Simulation summary

orthorhombic Bi3FeO6 (010) surface (space group Cmc21, orthorhombic), outermost layer 2 O, subsurface O by r2SCAN+U → local magnetic moment of the topmost Fe atoms 3.70 μB
rhombohedral K3(CO3)F (11-20) surface (space group R-3c, rhombohedral), outermost layer 2 K, subsurface O, from the bulk band edges by HSE06 → electron affinity χ -1.2 eV
BaGeF6 (space group R-3), (11-20) surface, ending in F over F and F, from the bulk band edges by HSE06 → ionization energy 10.9 eV
monoclinic Zn2MnTe3 (010) surface (space group Cc, monoclinic), outermost layer Zn2Te2, subsurface ZnMnTe2, from the bulk band edges by HSE06 → electron affinity χ 3.2 eV
trigonal Rb2PdC2 (11-20) surface (space group P-3m1, trigonal), outermost layer Rb2PdC2, subsurface Rb2PdC2, from the bulk band edges by r²SCAN → ionization energy 2.9 eV
cubic Sc2O3 (space group Ia-3), Mg on Sc's site by HSE06 → E(0/-1) - E_VBM 0.71 eV, E_CBM - E(0/-1) 4.99 eV
monoclinic CdSiAsP (space group Cc, monoclinic), As vacancy by r2SCAN with HSE06 band edges → N_unpaired (q = +3) 0.00, N_unpaired (q = +2) 1, N_unpaired (q = +1) 0.00, N_unpaired (q = 0) 1, N_unpaired (q = -1) 0.00, N_unpaired (q = -2) 1
BiB2O4F (space group P32), Be on B's site, site 3a at 0.02 0.4 0.45, in the growth that favours it most by r2SCAN with HSE06 band edges (remark: further charges may be stable) → defect formation energy with EF halfway between the VBM and CBM -0.20 eV
monoclinic Sr2Zn2As3 (space group C2/m, monoclinic), Te-on-As substitution, 4i position, fractional coordinates 0.35, 0, 0.71 by r2SCAN with HSE06 band edges → E(+1/0) - E_VBM 0.64 eV, E_CBM - E(+1/0) 0.01 eV
Sr3SiO (space group Pnma), (100) surface, ending in 2 Sr over Si, from the bulk band edges by HSE06 → ionization energy 1.8 eV
zinc-blende GeSi (space group F-43m), Zr on Ge's site, in the growth that favours it most by r2SCAN with HSE06 band edges → defect formation energy with EF halfway between the VBM and CBM 4.00 eV
tetragonal rutile SnO2, Sn vacancy by r²SCAN (remark: v_Sn(-4) may not be converged; v_Sn can rearrange into a lower defect) → E(-3/-4) - E_VBM 1.67 eV
rock-salt MgS (space group Fm-3m), (100) surface, ending in MgS over MgS, from the bulk band edges by r²SCAN → electron affinity χ 2.2 eV
LuV0.625Ni0.375O3 (space group Pnma, orthorhombic), statistically disordered mixed crystal by r2SCAN+U → atomic volume 11 A^3/atom
monoclinic Zn3Mo2O9 (space group P21/m, monoclinic), Cr-on-Zn substitution, on the 2a site, fractional coordinates 0, 0, 0 by r2SCAN with HSE06 band edges (remark: further charges may be stable) → N_unpaired (q = +2) 2, N_unpaired (q = +1) 3, N_unpaired (q = 0) 4
D024 TiPd3 (10-11) surface, outermost layer a half layer of Pd, subsurface TiPd by r²SCAN → workfunction 4.6 eV